Computed values

As dangling bond (backed by one Al, one Ga and one In) with O in place of the As near the interface of Al2O3 on As-terminated In0.5Ga0.5As(001), within In₀.₅Ga₀.₅As at 0.8 Å from interface 2, formed by Al₂O₃ and the lower In₀.₅Ga₀.₅As(001) surface terminated by arsenic; HISS (remark: one site in one model; the defect moves or rebonds away from this site; not checked against measurements); passivation reaction energy (negative if exothermic) exchanging atoms with O2 molecules and grey As (Fermi level at mid-gap of In0.5Ga0.5As) -2.19 eV